First-principles data

| Compound | Space group | Case | Method | Result |
|---|---|---|---|---|
| Mg2GaSn2 | Cmc21, No. 36 | - | DFT (r2SCAN) | electrons per atom (filled shells, Ga 4s) 1.6; band centre from the Fermi level (filled shells, Ga 4s) -5.25 eV; electrons per atom (filled shells, Ga 4p) 2.2; band centre from the Fermi level (filled shells, Ga 4p) -3.49 eV; electrons per atom (filled shells, Sn 5s) 1.6; band centre from the Fermi level (filled shells, Sn 5s) -7.02 eV |
| SrRhCu2 | R3m | - | DFT (r2SCAN) | plasma frequency 4.61 eV; rms Fermi velocity 6.06 ×10⁵ m/s; resistivity times mean free path 14.4 ×10⁻¹⁶ Ω m²; lowest plasma frequency 2.98 eV; highest plasma frequency 5.23 eV; resistivity times mean free path along best axis 10.9 ×10⁻¹⁶ Ω m² |
| ScMn2Pd9 | P4/mmm, No. 123 | - | DFT (r2SCAN) | volume 15.1 Å³/atom |
| GeSbTe | Pnna, No. 52 | recoil-free γ-ray resonance absorption by antimony-121 | r2SCAN+rVV10 | isomer shift against InSb (Sb) -2.40 mm/s; quadrupole coupling (Sb) 8.57 mm/s; field gradient Vzz (Sb) -19.6 ×10²¹ V/m²; field gradient's asymmetry (Sb) 0.23 |